With DFT (r2SCAN), we obtain for FeNiRh4Ga2 (space group P4/mmm) a volume per atom of 13.2 Å3/atom. Calculations on Sc2CoCuGa4 (space group Amm2) with DFT (r2SCAN) yield a volume per atom of 15.5 Å3/atom. Calculations on Hf2AsSe2 (space group R-3m) with r²SCAN+rVV10 yield a volume per atom of 22.8 Å3/atom. Calculations on Mg5Pt6Ag (space group Immm) with DFT (r2SCAN) yield a volume per atom of 15.6 Å3/atom. With DFT (r2SCAN), we obtain for CmTaO4 (space group P2/c) a volume per atom of 13.1 Å3/atom. With DFT (r2SCAN), we obtain for Pd6ZnIn (space group P4/mmm) a volume per atom of 15.3 Å3/atom. Calculations on La2Zn2In (space group P4/mbm) with DFT (r2SCAN) yield a volume per atom of 25.6 Å3/atom. With r²SCAN+rVV10, we obtain for TaPd2Se3 (space group P21/m) a volume per atom of 21.0 Å3/atom. With r²SCAN+rVV10, we obtain for Na3Ce2ZrSe6 (space group C2/m) a volume per atom of 25.8 Å3/atom. Calculations on BaCuAl (space group P213) with DFT (r2SCAN) yield a volume per atom of 26.6 Å3/atom. Calculations on Ba8Sb4OF2 (space group I4/mmm) with r²SCAN+rVV10 yield a volume per atom of 34.0 Å3/atom. Calculations on Cs3Rb4KF8 (space group R-3m) with DFT (r2SCAN) yield a volume per atom of 23.8 Å3/atom.